Calculated properties

1. BeCd$_{4}$S$_{5}$ in I-4, interstitial beryllium (Be$_\text{i}$): HSE06 hybrid DFT (remark: further charges may be stable) (2+/+) charge transition level above the VBM 2.47 eV, (2+/+) charge transition level below the CBM 0.13 eV, (+/0) charge transition level above the VBM 2.56 eV, (+/0) charge transition level below the CBM 0.03 eV
2. NiYSb in F-43m, germanium incorporated on the antimony sublattice (Ge$_\text{Sb}$): HSE06 hybrid DFT (0/-) charge transition level above the VBM 0.02 eV, (0/-) charge transition level below the CBM 0.42 eV